First-principles data

- monoclinic ZnNiLa3 (#12): r2SCAN Im ε_inter at ħω = 3 eV 10, Im ε_inter at ħω = 5 eV 5.7
- tetragonal In9Sc2Ca (#123): r2SCAN Im ε_inter at ħω = 3 eV 12, Im ε_inter at ħω = 5 eV 5.8